Calculations on a neutral As_i center in triclinic Pb4AsI5 (P-1, triclinic) (30-atom simulation cell) with DFT (LDA) yield a calculated gap between the highest occupied and lowest unoccupied levels of 0.000 eV.

With DFT (r2SCAN), we obtain for a neutral As_i center in monoclinic RbNaPtAs2 (C2/c, monoclinic) (30-site supercell, all Δμ = 0 relative to the elemental phases) an energy of formation of 0.99 eV.

Calculations on a Pb_In center (site 2 of 4) in trigonal In4Au3SnBi (P3m1, trigonal) (site fraction 1/16) with DFT (PBEsol) yield a substitution energy E_sub of 0.32 eV.

With DFT (r2SCAN), we obtain for a Zn_Cu center in cubic CoCuAl (F-43m, cubic) (site fraction 1/8) a D(E) averaged from about 0.4 eV below to about 0.4 eV above E_F of 0.727 states/eV per atom, a near-E_F spin polarization of -45.30 % and a maximum atom-resolved spin moment of 1.783 μB.

Calculations on a vanadium atom occupying a Cr lattice site in cubic Rb2NaCrCl6 (Fm-3m, cubic) (site fraction 1/4) with hybrid DFT (HSE06) yield a calculated gap between the highest occupied and lowest unoccupied levels of 2.980 eV, a total magnetization of the cell of 11 μB and a maximum atom-resolved spin moment of 2.925 μB.

Calculations on a (10-11)-cut slab of Cr8Ru5 (thickness: approx. 8 Å) with HISS yield a calculated band gap of 0.00 eV.

Calculations on the (010) surface of InGa4As5 (Cm) (8.1 Å film) with r²SCAN+D3(BJ) yield an electron affinity of 3.86 eV.

Calculations on a neutral Sb-on-Al antisite (next to 2 As and 2 Sb) in InAl3As3Sb (P1) (32-atom cell, from the pure elements) with r²SCAN+rVV10 yield an energy of formation of 2.57 eV.

With DFT (PBEsol), we obtain for the (100) surface of Y2RuF2 (I4/mmm) (3.5 Å film) a surface energy of 1.15 J/m2.

Calculations on tetragonal BaSrCo4P8 (P4/mmm, tetragonal) with PBEsol+DMFT yield a largest paramagnetic-state d-shell local moment at long times of 0.182 μB, a largest instantaneous d-electron local moment of 1.355 μB and a quasiparticle mass renormalisation of 1.274.

With hybrid DFT (HSE06), we obtain for tetragonal V4Al5 (I4/mmm, tetragonal) a formation energy from the elements of -0.23 eV per atom.

With DFT (r2SCAN), we obtain for a neutral Ge_Ir center (10-fold site) in tetragonal Ir5Ge7 (I4mm, tetragonal) (36-atom simulation cell) a mean outward NN displacement Δr around the defect of 0.070 angstrom and a maximum atomic displacement in the host lattice of 0.285 angstrom.